Calculated properties

| compound | case | functional | remark | result |
|---|---|---|---|---|
| regular Zn-O bond near the a-HfO2/a-InGaZn4O7 interface | 0.2 Å into the amorphous HfO2 from interface 1, total charge 0, reaction: Zn-O + H2 → Zn-H + H-O | RPBE | one path at one site in one model; an end point may not be fully relaxed; not checked against measurements | energy of the transition state relative to the neutral site alone and H2 in the gas 2.76 eV; energy of the final state relative to the neutral site alone and H2 in the gas 1.76 eV |
| a regular Hf-O bond near the interface of amorphous HfO2 on amorphous InGaZnO4 | 1.5 Å into the amorphous HfO2 from interface 2, total charge 0, reaction: Hf-O + H2 → Hf-H + H-O | r2SCAN+rVV10 | one path at one site in one model; more than one step, with one saddle converged; not checked against measurements | energy of the transition state relative to the neutral site alone and H2 in the gas 2.17 eV |
| an O vacancy near the interface of monoclinic HfO2(001) on amorphous SiO2 | 6.0 Å into the amorphous SiO2 from interface 1, total charge 0, reaction: Si-Si + H2 → Si-H + H-Si | r2SCAN+rVV10 | one path at one site in one model; an end point may not be fully relaxed; not checked against measurements | energy of the transition state relative to the neutral site alone and H2 in the gas 2.42 eV; energy of the final state relative to the neutral site alone and H2 in the gas -0.09 eV |
| O vacancy near the amorphous-Al2O3/bixbyite-In2O3(001) interface | 0.1 Å into the bixbyite In2O3 from interface 2, total charge 0, reaction: the O vacancy + H2 → 2 H on its cations | DFT (r2SCAN) | one path at one site in one model; may include a change elsewhere in the stack; more than one step, with one saddle converged; not checked against measurements | energy of the transition state relative to the neutral site alone and H2 in the gas 1.83 eV |